Compound	Case	Method	Remark	Result
cleavage of the Ge-Ge linkage in Ge(OGeH3)(GeH3)2-GeH3, a cluster model of Ge beneath its native oxide, by aqueous OH⁻	direct mechanism with no adduct intermediate, 3 additional explicit waters, etchant concentration 1 mol/L	r2SCAN-D4/SMD//B3LYP-D4	this method missed its lab check	Gibbs free energy of association of the separated reactants into the reactant complex at 25 °C 28.9 kJ/mol; ΔG‡(TS2, H transfer) measured from the separated reactants at 25 °C 68.2 kJ/mol; Gibbs energy ΔG of the post-reactive complex relative to the reactants at infinite separation (25 °C) 15.7 kJ/mol
bilayer of a-HfO2 on top of a-In3GaZn2O8	O vacancy with added 2 H (charge +4; 2.1 Å into the amorphous In3GaZn2O8 from the interface; nearest its centre are H at 1.5 Å, H at 1.6 Å and O at 1.9 Å) in a stack	PBEsol on HSE06 geometries	atoms' shifts narrowly missed their lab check; one small model of the interface; includes a wider rearrangement of the stack; the passivant doesn't stay bonded at the defect	defect-induced chemical shift of the gallium 2p binding energy (initial state, one atom, higher-valued of 2 environments at 3.1 Å from the defect centre) 0.81 eV; initial-state In 3d XPS shift produced by the defect at a single atomic site 3.7 Å from its center 0.82 eV; initial-state O 1s XPS shift produced by the defect at a single atomic site 3.7 Å from its center 0.76 eV; initial-state O 1s XPS shift produced by the defect at a single atomic site 3.8 Å from its center 1.44 eV; defect-induced ΔE_B(Zn 2p) (initial state, one atom 3.8 Å from the defect center, lower of 2 distinct values there) 0.47 eV; defect-induced chemical shift of the zinc 2p binding energy (initial state, one atom, higher-valued of 2 environments at 3.8 Å from the defect centre) 0.89 eV
C_O-H complex near the amorphous Al2O3/bixbyite In2O3(001) interface	d_int = 0.4 Å (in a-Al2O3, from interface #1)	HISS	one site in one model; the defect moves or rebonds away from this site; the passivant doesn't stay bonded at the defect; a nearby site is lower; a lower state of another sort isn't counted; includes a wider rearrangement of the stack; an unsure charge correction; its depth differs with its charge; not checked against measurements	passivation reaction energy E_r w.r.t. molecular H2, with the Fermi level midway between the VBM and CBM of In2O3 in the bixbyite structure (negative values exothermic) -2.03 eV
clean AlN(0001)-(2×2) surface with Al adatoms	reaction Zn(C2H5)2(g) → ZnC2H5* + C2H5* (dissociative adsorption; ZnC2H5 goes to the Al adatom and C2H5 to the Al rest atom) at an adatom and the nearest rest atom (bare Al and bare Al), lateral cell size 1.00 nm²	r2SCAN+rVV10	this method missed its lab check on barriers; no saddle was found; the barrier from the intact adsorbed state is unknown	forward activation energy E_a (from the initial state) 0.00 eV
Lu-doped polar orthorhombic HfO2 (Pca2₁) with Lu on 6.25% of cation sites and charge-compensating vacancies on 1.56% of O sites	single-domain (001) epitaxial film at +2% in-plane biaxial strain, single Hf30Lu2O63 SQS, 1 ∥ long axis, 3 ∥ polarization defined relative to the fluorite phase	DFT-LDA	not checked against measurements	elastic stiffness C44 86 GPa; elastic stiffness C55 78 GPa; elastic stiffness C66 111 GPa
SiH2Cl2 adsorbed on the Si-terminated TaSi2(10-12) surface pre-covered by 6.5 I nm⁻²	lateral cell area: 1.53 nm²	r2SCAN+rVV10//rev-vdW-DF2	the same calculation in rev-vdW-DF2 missed its lab check on clean surfaces; the surface itself rearranges; an adsorbed state may be short-lived; it may split as it lands; the search may have missed a lower arrangement of the layer; it binds differently on the clean surface	change in adsorption energy relative to the clean surface (positive = weaker binding) 0.50 eV
hydroxyl-terminated α-Al2O3(0001) at a bridging OH coverage of 15.3 nm⁻²	C atom (bonded to 2 H, O and C; one of 5 alike) of intact adsorbed Nb(OEt)5, adsorbate coverage of 0.73 per nm²	PBEsol ΔSCF on r2SCAN+rVV10 geometries	its lab check passed, but had no case like this	C 1s BE (vs. E_vac of the adsorbate-free surface, one-point calibration to experiment) 290.74 eV
the reaction Ni(PF3)* → Ni* + PF3* on Al-terminated Ni2Al3(10-11)	-	RPBE//rev-vdW-DF2	the barrier may be too low, as DFT didn't follow the whole path; an earlier saddle may be higher	E_a from the adsorbed reactant 0.95 eV
amorphous phase of GeS2	reaction S-S + H2O → S-OH + H-S of one molecule with one S-S bond, at the bond with the lowest TS energy found	rev-vdW-DF2 on r2SCAN+rVV10 geometries	barely checked against measurements; a learned potential made the glass; probably about 0.2 eV too low, to judge by coupled cluster on molecules	E_TS − E(lowest state of the molecule beside the bond) 1.99 eV
bixbyite In2O3	Ni(i), net charge +4 per defect, number density 1 x 10^20/cm^3, scattering by free charge carriers excluded	r2SCAN + T-matrix and Boltzmann transport	this method missed its lab check on dopants that give free carriers; the defect's scattering is probably a little low	phonon thermal conductivity k_ph at 300 K for a Casimir length of 20 nm 2.73 W/m·K; phonon thermal conductivity k_ph at 300 K for a Casimir length of 100 nm 3.83 W/m·K; phonon thermal conductivity k_ph at 300 K for a Casimir length of 1000 nm 5.91 W/m·K
a-In–Ga–Zn–O with cation ratio In:Ga:Zn = 2:3:1	O atom (bonded to 1 In and 2 Ga; 3.18 Å from the defect) at an O vacancy (charge 0; the missing O was bonded to 3 In; nearest metals In at 1.4 Å, In at 2.1 Å, In at 2.2 Å, Ga at 3.1 Å and Zn at 3.3 Å)	DFT (r2SCAN)	such values missed their lab check; a learned potential made the glass	¹⁷O quadrupole coupling constant (C_Q) 6.01 MHz; electric field gradient asymmetry parameter 0.16
Si(100)-2×1 fully covered by Br-Si-Si-Br dimers	one impact of a neutral 50 eV Ar atom, polar angle 0°, aim 0.1 Å from highest Si, trajectory clearing Br at 2.1 Å above the top by 0.77 Å and Si at the top by 0.10 Å, T_slab = 0 K, depth origin at the host's highest atom, positive downward	r2SCAN molecular dynamics	one trajectory, not a mean	lattice kinetic energy of the slab at time 24.8 fs 19.03 eV; lattice kinetic energy of the slab at time 31.5 fs 24.90 eV; lattice kinetic energy of the slab at time 56.5 fs 39.00 eV; lattice kinetic energy of the slab at time 83.8 fs 27.62 eV; lattice kinetic energy of the slab at time 118.8 fs 25.07 eV; lattice kinetic energy of the slab at time 148.8 fs 17.26 eV